According to r²SCAN+rVV10, the band of the antisymmetric Hf-O stretch of O bonded to three Hf (mixed with the skeletal bend at Hf bonded to Br and six O; one mode per cell) at the reacting site after the step O-H* + HfBr4 → O-HfBr3* + HBr on hydroxylated (-111)-oriented monoclinic HfO$_{2}$ surface with 2.3 × 10¹⁴ terminal and 2.3 × 10¹⁴ bridging OH per cm² (1.3 nm² surface cell) (remark: such values missed their lab check in r2SCAN+rVV10; the product may have lower forms) has a harmonic normal-mode frequency of 666 1/cm and a harmonic wavenumber ν̃ of the deuterated analogue (D instead of H) of 678 1/cm.